ZrZn4 (space group #225); revTPSS; formation energy per atom -0.3 eV atom⁻¹
PdSiSe3 (space group Pnnm); r²SCAN+rVV10; formation energy per atom -0.4 eV atom⁻¹
Mn4AlSn2Sb2 (space group #10); r²SCAN; formation energy per atom -0.1 eV atom⁻¹
Ca2Cu3TaO6 (space group #12); r²SCAN; formation energy per atom -2.3 eV atom⁻¹
TlBiS2 (space group #166); r²SCAN+rVV10; formation energy per atom -0.5 eV atom⁻¹
NaHg (space group #221); r²SCAN; formation energy per atom -0.3 eV atom⁻¹; vs experiment: NaHg (Cmcm): formation enthalpy -45.2 kJ/mol (298 K)
In2Te5 (space group #9); HSE06+D3; formation energy per atom -0.3 eV atom⁻¹; vs experiment: In2Te5 (phase not stated): formation enthalpy -175.3 kJ/mol (298.15 K)
PaCo2 (space group #164); r²SCAN+rVV10; formation energy per atom 0.0 eV atom⁻¹
BaAc7Sb5Te2Se (space group #47); r²SCAN+rVV10; formation energy per atom -1.7 eV atom⁻¹
Ta4WC5 (space group #87); r²SCAN; formation energy per atom -0.5 eV atom⁻¹
La3BiTe3 (space group #161); r²SCAN+rVV10; formation energy per atom -1.7 eV atom⁻¹
BeGaSiN3 (space group Cc); r²SCAN; formation energy per atom -1.1 eV atom⁻¹